At the DFT-HSE06 level, PtNi<sub>3</sub>CuAl<sub>3</sub> in P4mm shows a density of states within about 0.4 eV of the Fermi level of 0.281 states/eV per atom. In experiments on undoped BaGe2 (orthorhombic, Pnma), the band gap is 1.0 eV. According to DSH, Pb<sub>Ge</sub> (site 3 of 3) in BaGe<sub>2</sub> in Pnma (on 1 of 32 sublattice sites) has a calculated widest gap near the Fermi level of 1.050 eV and a calculated gap between filled and empty levels of 1.050 eV. According to DFT-PBEsol, TiVO<sub>3</sub> in R3c (remark: not the ground state) has a net magnetic moment of 0.29 μB per atom. According to SCAN, rutile WO<sub>2</sub> in P4<sub>2</sub>/mnm has a calculated band gap of 0.00 eV.